Simulation summary

[HSE06] TaPtAl [P6_3/mmc]: formation energy = -0.8 eV/atom
[r2SCAN] LiMgGe [Pnma], no spin: formation energy = -0.3 eV/atom
[HSEsol] InAs3Te6 [Cm]: formation energy = -0.1 eV/atom
[r2SCAN+rVV10] MgAl2Te4 [Pmm2]: formation energy = -0.6 eV/atom
[r2SCAN+rVV10] Nd2MnTe7 [Cmcm]: formation energy = -1.0 eV/atom
[r2SCAN] CsTlCl2 [Fm-3m]: formation energy = -1.7 eV/atom
[HSEsol] pyrite-type MgTe2 [Pa-3]: formation energy = -0.7 eV/atom
[r2SCAN] tetragonal MnFeAs [P4/nmm]: formation energy = -0.3 eV/atom
[r2SCAN] platinum(II) iodide [Cmce]: formation energy = -0.2 eV/atom; vs observed: PtI2 (phase not stated): formation enthalpy = -17.15 kJ/mol (298 K)
[r2SCAN] BeTiN2 [P3m1]: formation energy = -1.4 eV/atom
[r2SCAN] PbTaO3F [P2_1/c]: formation energy = -2.7 eV/atom
[r2SCAN] Ti2V4C5 [C2/m]: formation energy = -0.8 eV/atom